Simulation summary

AgCuO2 in P21/c, (001) surface, 12.0 Å film; DFT-PBEsol; surface energy per unit area 0.89 J/m²
W2Re2SSe7 in P1, neutral W-on-Se antisite (site 3 of 7), 24-atom cell; r²SCAN+rVV10 (remark: doubtful: the cells may differ in a second way, such as a distortion that only some of them made, so their differences needn't come from the stated change); DOS within ~0.4 eV of EF 0.370 states/eV per atom
HfSSe in C2/m, No. 12, two-dimensional (2D) nanosheet, 2-layer slab; DFT-r2SCAN; average electron effective mass 0.38 m_e
LaPd in Pnma, Ag substituting for Pd, 1 in 16; optPBE-vdW; DOS within ~0.4 eV of EF 0.785 states/eV per atom
SrH2PbO2Br2 in Cm, No. 8, (010) facet, d_slab = 8.1 Å; DFT-HSE06; surface energy per unit area 0.34 J/m²
Mo2ZrSiC4 in P3m1, No. 156, (11-20) facet, d_slab = 3.4 Å; DFT-HSE06 (remark: doubtful: it includes the strain energy of another functional's geometry); surface energy per unit area 1.99 J/m²
HfGa2CdO6 in P-3m1, No. 164, (10-10) facet, d_slab = 11.9 Å; GAM; E_vac − E_CBM 4.08 eV
Zn3Ni2Hf2 in C2/m, No. 12, (100) facet, d_slab = 8.2 Å; DFT-HSE06; theoretical electronic band gap 0.00 eV
Ti3ZnN in P63/mmc, (10-10) surface, 19.6 Å film; DFT-PBEsol; DOS within ~0.2 eV of EF 0.607 states/eV per atom
Ag2Pd3Y3 in P6_3/mcm, No. 193, (10-11) facet, d_slab = 8.8 Å; DFT-r2SCAN; DOS within ~0.2 eV of EF 0.571 states/eV per atom
Ru3TaGe2, slab model of the (101) surface, ≈11-Å-thick layer with the outermost Ru substituted by Pt, indices in the ordered crystal's lattice basis; SCAN+rVV10; DOS within ~0.2 eV of EF 0.411 states/eV per atom
ordered Hf0.25Zr0.75N in P4/mmm, No. 123; DFT-HSE06; DOS within ~0.2 eV of EF 0.273 states/eV per atom
NbCaO3 in Pnma, No. 62; DFT-HSE06 (remark: doubtful: it includes the strain energy of another functional's geometry); formation energy from the elements -2.84 eV atom⁻¹
Ba2SH2 in P-3m1, No. 164, antimony-for-sulfur substitution, 1/6 substitution; DFT-r2SCAN; net magnetic moment of the simulation cell (spin only) 1 Bohr magnetons; largest local spin magnetic moment μ_spin 0.305 Bohr magnetons
Sn2Sr in P-3m1, No. 164, gallium-for-tin substitution, 1/18 substitution; DFT-PBEsol; DOS within ~0.4 eV of EF 0.159 states/eV per atom
SnZrCl6 in R-3, Al substituting for Sn, 1 in 4; DFT-PBEsol; theoretical largest eigenvalue gap in the neighborhood of the Fermi level 2.449 eV; theoretical HOMO-LUMO gap 0.000 eV
wurtzite MgTe in P63mc, Ti substituting for Mg, 1 in 24; DFT-HSE06; theoretical HOMO-LUMO gap 2.400 eV; net magnetic moment of the simulation cell (spin only) 2 Bohr magnetons; largest local spin magnetic moment μ_spin 1.633 Bohr magnetons
VCoO4 in C2/m, No. 12, (100) facet, d_slab = 11.0 Å; DFT-PBEsol; surface energy per unit area 1.06 J/m²
In2TlCsI4 in P2/m, No. 10; DFT-HSE06; theoretical largest eigenvalue gap in the neighborhood of the Fermi level 2.750 eV; theoretical HOMO-LUMO gap 2.750 eV
CoFeTaTi in F-43m, No. 216, (110) facet, d_slab = 4.2 Å; PBEsol+DMFT; theoretical electronic band gap 0.00 eV
Ga3Cu11 in Pm, No. 6, cadmium-for-gallium substitution (site 1 of 2), 1/6 substitution; DFT-r2SCAN; a-axis lattice constant 4.460 Å; lattice constant b 4.225 Å; c lattice constant 9.354 Å; ⟨d⟩ from the doped site to its 12 NNs 2.651 Å; lattice volume change on a per-atom basis 1.637 %
Ti6PtSn2 in P-62m, Cd substituting for Sn, 1 in 6; DFT-r2SCAN; DOS within ~0.4 eV of EF 1.000 states/eV per atom
Zn3Ni7 in C2/m, No. 12, (010) facet, d_slab = 7.2 Å; DFT-r2SCAN (remark: doubtful); E_vac − EF 4.73 eV
Al7Ni3CoRh3 in P1, No. 1, neutral cobalt antisite on the nickel site (next to 8 Al, 2 Co and 4 Rh), 28-site supercell, all Δμ = 0 relative to the elemental phases; DFT-r2SCAN; energy of formation 0.11 eV